Ru$_4$O$_5$ (Cmcm)
functional: DFT (PBEsol)
formation energy: -0.33 eV/atom

HfTaAl (P6$_3$/mmc)
functional: mBEEF
formation energy: -0.25 eV/atom

LaZnGeI (R-3m)
functional: vdW-DF-C09
remark: doubtful: it includes the strain energy of another functional's geometry
formation energy: -1.07 eV/atom

LuY$_2$Fe$_9$ (R-3m)
functional: SevenNet-l3i5 (machine-learned potential)
formation energy: -0.14 eV/atom

AgAlPbO$_4$ (I-4)
functional: DFT (PBEsol)
formation energy: -1.32 eV/atom

Au$_4$AlGa$_3$O$_8$ (P1)
functional: r2SCAN meta-GGA
formation energy: -1.26 eV/atom

Ti$_6$SiGe$_5$ (C2)
functional: r2SCAN meta-GGA
formation energy: -0.65 eV/atom

CaSbS2F (P4/nmm)
functional: DFT-LDA
remark: doubtful: it includes the strain energy of another functional's geometry
formation energy: -1.90 eV/atom

Rb$_2$K$_2$SnBi$_2$ (R-3m)
functional: r2SCAN meta-GGA
formation energy: -0.29 eV/atom

CsRbMgPb (Ama2)
functional: r2SCAN meta-GGA
formation energy: -0.24 eV/atom

AcMnTeO$_6$ (P-31m)
functional: BEEF-vdW
remark: not the ground state
formation energy: -1.93 eV/atom

SrCuAsF (P4/nmm)
functional: r2SCAN+D3(BJ)-ATM
formation energy: -1.97 eV/atom

BaAg$_2$SnSi (I4mm)
functional: r2SCAN meta-GGA
formation energy: -0.33 eV/atom

Cd$_4$Bi$_3$SbO$_{14}$ (C2/m)
functional: rMS-RPBEl
remark: doubtful: it includes the strain energy of another functional's geometry
formation energy: -0.79 eV/atom

Pb$_4$Zn$_2$Se$_5$Te (P-3m1)
functional: PET-OMat-S (machine-learned potential)
formation energy: -0.45 eV/atom

Cs$_2$InCrCl$_6$ (Fm-3m)
functional: r2SCAN meta-GGA
remark: not the ground state
formation energy: -1.78 eV/atom

Ni$_3$CuSn$_3$ (Cm)
functional: r2SCAN meta-GGA
formation energy: -0.05 eV/atom

CdHgZn$_4$Se$_6$ (P3m1)
functional: DFT-LDA
remark: doubtful: it includes the strain energy of another functional's geometry
formation energy: -0.53 eV/atom

WAlF6 (Fm-3m)
functional: DFT (PBEsol)
formation energy: -2.47 eV/atom

Sc$_2$Ge$_2$Se$_7$ (C2/m)
functional: MACE-MPA-0 (machine-learned potential)
formation energy: -0.70 eV/atom

TaMo$_2$Se$_2$Te$_4$ (P3m1)
functional: DFT-LDA
formation energy: -0.48 eV/atom

CsAgZnSe$_2$ (Cmme)
functional: MACE-MPA-0 (machine-learned potential)
formation energy: -0.74 eV/atom

SrCaTe4 (P4/nbm)
functional: LAK
remark: doubtful: it includes the strain energy of another functional's geometry
formation energy: -1.15 eV/atom

TiNbPd$_4$ (C2/m)
functional: DFT-LDA
remark: doubtful: it includes the strain energy of another functional's geometry
formation energy: -0.56 eV/atom